## LaIrCu (Imma)
HSE06 results
calculated VBM–CBM gap: 0.00 eV

## Pt7NiGe4 (C2/m)
HSE06 results
calculated VBM–CBM gap: 0.00 eV